Simulation summary

Ni₂Ta₄S₇O₅ [Amm2]; PBEsol+DMFT; largest lasting magnetic moment of any d shell in the paramagnetic regime: 1.587 Bohr magnetons; largest instantaneous d-shell magnetic moment: 1.743 Bohr magnetons
Pd5In [R32]; GGA-PBEsol; elastic stiffness c33: 285.1 GPa; elastic stiffness c44: 39.97 GPa; direction-averaged Drude plasma frequency: 4.700 eV; in-plane Drude plasma frequency: 5.183 eV; c-axis Drude plasma frequency: 3.543 eV; mean ρ0 × λ over crystal directions: 10.86 10⁻¹⁶ Ω m²
ZrNbGa₄ [F4̄3m]; HSE; density of states within about 0.4 eV of the Fermi energy: 0.319 states/eV per atom; highest Gamma-point phonon wavenumber of the calculated cell: 321.9 cm^-1
Y2ScInN4 [P4/mmm], +1.5% biaxial strain in the (001) plane; r²SCAN; V/N: 14 A^3/atom
BaMgLi₂V₂O₈ [P3̄]; GGA-PBEsol; conduction-band effective mass: 4.16 m0
h-boron nitride [P6₃/mmc], +1.2% (0001) biaxial strain; r²SCAN+rVV10; lattice parameter a: 2.532 Å; lattice parameter c: 6.459 Å; ρ_calc: 2.298 g/cm3; nearest-neighbor distance averaged over all atoms: 1.462 Å; shortest center-to-vertex distance in the N coordination polyhedron: 1.462 Å; longest N bond length in the first coordination shell: 1.462 Å [expt.: unstrained BN (graphite-like, P63/mmc): density 2.25 g/cm³ (crystal specific gravity); unstrained BN (hexagonal (h-BN), P63/mmc): a = 2.504, c = 6.661 Å]
Ba₄ZnAu [P4/mmm]; MACE-MPA-0 (machine-learned potential); elastic stiffness c44: 5.12 GPa; highest Gamma-point phonon wavenumber of the calculated cell: 84.66 cm^-1; Poisson's ratio (Voigt–Reuss–Hill average): 0.336; isotropic aggregate VP: 2.530 km s⁻¹; vt (polycrystal): 1.256 km s⁻¹; Debye temperature ΘD from the average sound velocity: 118.5 K
PdNi2Ga [P4/mmm]; r²SCAN; V/N: 12 A^3/atom